Task: estimate the HSE06 result for Sc2Y in P6/mmm.
Answer: theoretical band gap 0.00 eV

Q: What does rev-vdW-DF2 give for trigonal HgSiSbH in No. 156?
A: The volume is 27.3 Å^3/atom.

Q: What does LDA give for rhombohedral AlPd2La in No. 166?
A: The DOS near E_F (about ±0.2 eV) is 0.538 states/eV per atom and the average v_F is 5.241 10⁵ m/s.

Q: What does HSE06 give for tetragonal GaHg2CuTe4 in No. 121?
A: The volume is 31.3 Å^3/atom.